DFT results

TaNb2MoP4 (Pmm2, orthorhombic)
functional: DFT (PBEsol)
bulk modulus B: 212 GPa

HfPd5Zn (P4/mmm, tetragonal)
functional: r2SCAN meta-GGA
calculated density: 11.47 g/cc
average nearest-neighbour interatomic distance: 2.605 Å
unit-cell edge length a: 4.033 Å
lattice constant c: 6.905 Å
Hf-site bond length averaged over the 12 nearest neighbours: 2.807 Å